Task: estimate the r²SCAN+rVV10 result for CF2 adsorbed on hydroxylated monoclinic HfO2(-111), with 2.3 terminal OH, 2.3 bridging OH and 2.3 H2O per nm² (coverage 0.76 per nm², intact) (remark: at best metastable, as a reacted form is lower in r2SCAN+rVV10; a bond of the surface opens).
Answer: adsorbate charge state from Bader charge analysis (net charge, electron gain negative) -0.19 e and vacuum energy level shift on adsorption 0.31 eV

Task: estimate the rev-vdW-DF2 result for cyclo-CCCHCHCH adsorbed on the Al/Co-terminated CoAl(110) surface.
Answer: sum of net atomic Bader charges over the adsorbate -1.59 e, ΔΦ_ads at an area of 0.91 nm² per adsorbate -0.25 eV and highest harmonic vibrational frequency of the adsorbate 3132 cm^-1

Task: estimate the r²SCAN+rVV10 result for AlCl₃/Si(111):Cl, with each top-layer Si bonded to a single Cl (undissociated, 0.87 molecules/nm²).
Answer: adsorbate charge state from Bader charge analysis (net charge, electron gain negative) 0.01 e and vacuum energy level shift on adsorption 0.16 eV

Task: estimate the rev-vdW-DF2 result for Ni/Si-terminated NiSi(111) with adsorbed CH₃CNHCH₃.
Answer: sum of net atomic Bader charges over the adsorbate -1.27 e, ΔΦ_ads at an area of 1.16 nm² per adsorbate -0.97 eV and highest harmonic vibrational frequency of the adsorbate 3242 cm^-1

Q: What does rev-vdW-DF2 give for Ru(0001) with adsorbed NH₂?
A: The sum of net atomic Bader charges over the adsorbate is -0.33 e, the ΔΦ_ads at an area of 1.02 nm² per adsorbate is -0.45 eV and the highest harmonic vibrational frequency of the adsorbate is 3406 cm^-1.

Task: estimate the r²SCAN+rVV10 result for SiHCl₃ on clean Si₀.₅Ge₀.₅(100)-p(2×2) with buckled dimers (undissociated, 0.82 molecules/nm²) (remark: one random arrangement of the alloy; at best metastable, as a reacted form is lower in r2SCAN+rVV10).
Answer: adsorbate charge state from Bader charge analysis (net charge, electron gain negative) -0.04 e and vacuum energy level shift on adsorption -0.09 eV

Task: estimate the r²SCAN+rVV10 result for WF₆ on hydroxylated h-La₂O₃(0001) (10.0 OH/nm²) (undissociated, 0.83 molecules/nm²) (remark: partly dissociated, with a bond stretched by over 18%; one of several forms of this termination; the surface is metastable, as it has a lower form; a bond of the surface opens).
Answer: adsorbate charge state from Bader charge analysis (net charge, electron gain negative) -0.83 e and vacuum energy level shift on adsorption 1.24 eV

Task: estimate the r²SCAN+rVV10 result for GaCl₃ adsorbed on the clean W(110) surface (undissociated, 0.88 molecules/nm²) (remark: at best metastable, as a reacted form is lower in r2SCAN+rVV10).
Answer: adsorbate charge state from Bader charge analysis (net charge, electron gain negative) -0.85 e and Φ(with adsorbate) − Φ(without adsorbate) -0.07 eV

Q: What does rev-vdW-DF2 give for Co(CO)(NO) adspecies on the Si termination of CoSi₂(111)?
A: The sum of net atomic Bader charges over the adsorbate is -1.71 e, the ΔΦ_ads at an area of 1.12 nm² per adsorbate is 0.22 eV and the highest harmonic vibrational frequency of the adsorbate is 2008 cm^-1.

Q: What does r²SCAN+rVV10 give for the SiH₂Cl₂ adsorption complex on an isolated two-dimensional WS₂ single layer (undissociated, 0.72 molecules/nm²)?
A: The adsorbate charge state from Bader charge analysis (net charge, electron gain negative) is 0.00 e and the vacuum energy level shift on adsorption is -0.10 eV.

Q: What does rev-vdW-DF2 give for Rh(211) with adsorbed SiCl?
A: The sum of net atomic Bader charges over the adsorbate is 0.56 e, the ΔΦ_ads at an area of 1.07 nm² per adsorbate is 0.17 eV and the highest harmonic vibrational frequency of the adsorbate is 527 cm^-1.

Task: estimate the r²SCAN+rVV10 result for OsCp2 adsorbed on α-cristobalite SiO2(101) with 4.9 single silanols per nm² (undissociated, 0.61 molecules/nm²).
Answer: adsorbate charge state from Bader charge analysis (net charge, electron gain negative) 0.07 e and vacuum energy level shift on adsorption -0.48 eV

Task: estimate the r²SCAN+rVV10 result for GaEt3 adsorbed on β-Si3N4(0001) with 6.0 NH2 and 6.0 NH per nm² (undissociated, 0.67 molecules/nm²).
Answer: adsorbate charge state from Bader charge analysis (net charge, electron gain negative) -0.12 e and vacuum energy level shift on adsorption 0.88 eV

Task: estimate the r²SCAN+rVV10 result for InMe2Cl adsorbed on hydroxylated α-Al2O3(0001), with 15.3 bridging OH per nm² (undissociated, 0.73 molecules/nm²).
Answer: adsorbate charge state from Bader charge analysis (net charge, electron gain negative) -0.04 e and vacuum energy level shift on adsorption 0.80 eV

Q: What does rev-vdW-DF2 give for CN adspecies on the Si termination of NiSi₂(111)?
A: The sum of net atomic Bader charges over the adsorbate is -0.84 e, the ΔΦ_ads at an area of 1.15 nm² per adsorbate is 0.77 eV and the highest harmonic vibrational frequency of the adsorbate is 2162 cm^-1.

Task: estimate the rev-vdW-DF2 result for SiHBr/C54-TiSi₂(111) (Si-terminated).
Answer: sum of net atomic Bader charges over the adsorbate -0.20 e, ΔΦ_ads at an area of 1.36 nm² per adsorbate 0.18 eV and highest harmonic vibrational frequency of the adsorbate 2102 cm^-1

Task: estimate the r²SCAN+rVV10 result for SiHMe3 adsorbed on Ir(111), with a quarter layer of O in fcc hollows (2×2) (undissociated, 0.98 molecules/nm²) (remark: at best metastable, as a reacted form is lower in r2SCAN+rVV10).
Answer: adsorbate charge state from Bader charge analysis (net charge, electron gain negative) 0.28 e and Φ(with adsorbate) − Φ(without adsorbate) -1.18 eV

Task: estimate the r²SCAN+rVV10 result for HfCl₄ on unpassivated RuO₂(110) (undissociated, 0.85 molecules/nm²) (remark: partly dissociated, with a bond stretched by over 18%; the slab's magnetism is unchecked; the slab's magnetism is probably much exaggerated).
Answer: adsorbate charge state from Bader charge analysis (net charge, electron gain negative) 0.20 e, Φ(with adsorbate) − Φ(without adsorbate) 1.23 eV and adsorbate magnetic moment, Hirshfeld spin analysis, magnitude 0.07 μ_B

Q: What does r²SCAN+rVV10 give for AuMe3(PMe3) adsorbed on bare Cu(111) (undissociated, 0.67 molecules/nm²)?
A: The adsorbate charge state from Bader charge analysis (net charge, electron gain negative) is -0.05 e and the Φ(with adsorbate) − Φ(without adsorbate) is -1.12 eV.

Q: What does r²SCAN+rVV10 give for GaMe3 adsorbed on Ge(100)-(2×1), with one H on each dimer atom (undissociated, 0.78 molecules/nm²) (remark: at best metastable, as a reacted form is lower in r2SCAN+rVV10)?
A: The adsorbate charge state from Bader charge analysis (net charge, electron gain negative) is -0.06 e and the vacuum energy level shift on adsorption is 0.15 eV.

Task: estimate the r²SCAN+rVV10 result for EtSH adsorbed on fluorinated anatase TiO2(101), with 5.2 terminal F and 5.2 bridging F per nm² (undissociated, 0.86 molecules/nm²) (remark: the gap nearly closes, so it's sensitive to the cell and method).
Answer: adsorbate charge state from Bader charge analysis (net charge, electron gain negative) 0.20 e and vacuum energy level shift on adsorption -0.41 eV

Q: What does rev-vdW-DF2 give for N₂ on Mo(110) with 10.7 preadsorbed F atoms per nm² (1.12 nm² of surface per periodic cell) (remark: the layer rearranges into a higher form than its reference, and a lower one may exist; the layer has a lower arrangement that the search missed)?
A: The sum of net atomic Bader charges over the adsorbate is -1.37 e, the change in surface work function after adsorption is 0.43 eV and the highest harmonic vibrational frequency of the adsorbate is 1076 cm^-1.

Q: What does rev-vdW-DF2 give for SiC adsorbed on Si-terminated tetragonal MoSi2(112) (remark: the surface itself rearranges)?
A: The sum of net atomic Bader charges over the adsorbate is -1.57 e, the ΔΦ_ads at an area of 1.24 nm² per adsorbate is 0.18 eV and the highest harmonic vibrational frequency of the adsorbate is 787 cm^-1.

Q: What does r²SCAN+rVV10 give for HfCp2Cl2 adsorbed on TiN(111), with a full layer of NH in the places of the next N (undissociated, 1.08 molecules/nm²) (remark: an idealized termination)?
A: The adsorbate charge state from Bader charge analysis (net charge, electron gain negative) is -0.01 e and the Φ(with adsorbate) − Φ(without adsorbate) is 0.52 eV.